DFT results

[SevenNet-0 (machine-learned potential)] In4GaP5 (space group I-4m2): formation energy = -0.24 eV per atom
[rev-vdW-DF2] ordered GaSe0.5S0.5 (space group R3m, No. 160): formation energy = -0.64 eV per atom
[WC] CaAuZn3 (space group I4mm, No. 107) (remark: doubtful: it includes the strain energy of another functional's geometry): formation energy = -0.33 eV per atom
[DFT (LDA)] magnesium germanium nitride (space group I-42d, No. 122): formation energy = -0.88 eV per atom
[MACE-MPA-0 (machine-learned potential)] MnFe2Ni2 (space group P4/mmm, No. 123) (remark: doubtful: it relaxed to a cell whose proportions differ from the given one's by over 8%): formation energy = -0.01 eV per atom
[DFT-PBEsol] Ti2InN (space group R3m): formation energy = -1.20 eV per atom
[DFT-PBEsol] Pd5Ag7 (space group C2/m, No. 12): formation energy = -0.04 eV per atom
[DFT-r2SCAN] ordered Zr0.25Ti0.75V2N (space group I4mm, No. 107): formation energy = -0.99 eV per atom
[DFT-r2SCAN] CrRh2 (space group I4/mmm, No. 139): formation energy = 0.01 eV per atom
[DFT-PBEsol] NaZr3O6 (space group Cm): formation energy = -3.10 eV per atom
[OFR2] In2Te3 (space group R-3c) (remark: doubtful: it includes the strain energy of another functional's geometry): formation energy = -0.29 eV per atom; vs experiment: In2Te3 (β, F-43m): formation enthalpy -0.412 eV/atom
[optB88-vdW] Hf2TiGe2 (space group P4/mbm): formation energy = -0.61 eV per atom
[DFT-PBEsol] Hf2PtGe2 (space group C2/m, No. 12): formation energy = -0.82 eV per atom
[DFT-PBEsol] KCd2F5 (space group Immm): formation energy = -2.31 eV per atom
[DFT-r2SCAN] Ca2NiCu (space group R3m, No. 160): formation energy = -0.09 eV per atom
[DFT-PBEsol] Pd4Fe3Pt5Co4Ni4 (space group I4mm): formation energy = -0.05 eV per atom
[r2SCAN+D4] ordered In0.25Al0.75P0.5Sb0.5 (space group Cmm2, No. 35) (remark: doubtful: it includes the strain energy of another functional's geometry): formation energy = -0.35 eV per atom
[PET-OMat-S (machine-learned potential)] NbVMoSi (space group Ama2): formation energy = -0.38 eV per atom
[DFT-r2SCAN] ZrNbRu2 (space group Fm-3m, No. 225): formation energy = -0.47 eV per atom
[DFT-r2SCAN] dicalcium manganate (space group Pbam, No. 55): formation energy = -2.77 eV per atom
[DFT-PBEsol] Y2Al (space group Pnma, No. 62): formation energy = -0.32 eV per atom
[DFT-PBEsol] BaSO4 (space group Pnma): formation energy = -2.36 eV per atom; vs experiment: formation enthalpy -1464.4 kJ/mol (298 K)
[r2SCAN+D3(BJ)-ATM] YCu4 (space group I4/mmm, No. 139): formation energy = -0.11 eV per atom
[DFT (LDA)] PdIn4 (space group P4/nbm, No. 125) (remark: doubtful: it includes the strain energy of another functional's geometry): formation energy = -0.23 eV per atom
[rVV10] zirconium(IV) selenide (space group R-3m, No. 166), 2D slab, 1L: formation energy = -1.21 eV per atom
[MACE-MPA-0+D3(BJ) (machine-learned potential)] SnSiO4 (space group Cc): formation energy = -2.22 eV per atom
[DFT-r2SCAN] Ca4Cd3Ag (space group Im-3m, No. 229): formation energy = -0.34 eV per atom
[DFT-HSE06] AgTeCl6 (space group Fm-3m, No. 225) (remark: doubtful: it includes the strain energy of another functional's geometry): formation energy = -0.43 eV per atom
[DFT (LDA)] YCuBi2 (space group P4/nmm) (remark: doubtful: it includes the strain energy of another functional's geometry): formation energy = -0.46 eV per atom
[PET-OMat-S (machine-learned potential)] NiPd5Fe2 (space group I4/mmm, No. 139): formation energy = -0.08 eV per atom
[r2SCAN+D3(BJ)-ATM+SOC] ZrTaAlC (space group Imm2, No. 44) (remark: doubtful: it includes the strain energy of another functional's geometry): formation energy = -0.71 eV per atom
[DFT-PBEsol] Ca2MgTl4Al2 (space group C2/m, No. 12): formation energy = -0.18 eV per atom